Computed values

Hg2AsF [P3m1] / PBE+D3(BJ) / average DOS within approximately ±0.2 eV of the Fermi level 0.305 states/eV per atom / mean Fermi velocity ⟨v_F⟩ 6.169 10⁵ m/s